| compound | symmetry | theory | remark | result |
|---|---|---|---|---|
| CrAuF7 | C2/c | r2SCAN+U+rVV10 | - | largest atomic moment 1.58 μB; magnetisation 0.00 T; lead of parallel spins over the best other order -11 meV per magnetic atom |
| MoNbCo2S6 | R-3m | r2SCAN+rVV10 | the magnetic order is undecided | largest atomic moment 2.13 μB; magnetisation 0.00 T; size of the spin polarisation at Fermi level 3 %; lead of parallel spins over the best other order -25.5 meV per magnetic atom |
| ZrCr2MgTe5 | Cm | r2SCAN+rVV10 | the magnetic order is undecided | largest atomic moment 3.81 μB; magnetisation 0.37 T; size of the spin polarisation at Fermi level 53 %; lead of parallel spins over the best other order 0.0 meV per magnetic atom |
| Co3C2 | P6_3/mmc | r2SCAN meta-GGA | the magnetic order is undecided | largest atomic moment 1.97 μB; magnetisation 0.00 T; size of the spin polarisation at Fermi level 0.00 %; lead of parallel spins over the best other order -1 meV per magnetic atom |